First-principles data

Within DFT (LDA), β-SeO$_2$ ((001)-plane biaxial strain: +0.8%) is found to have a theoretical smallest valence-to-conduction band gap at the same k-point of 3.645 eV.
Within r2SCAN+D3(BJ), AgHS [Aem2, No. 39] ((100)-plane biaxial strain: +0.75%) (remark: without LO-TO splitting) is found to have a maximum zone-center phonon frequency (no LO-TO splitting) of 2430 cm⁻¹.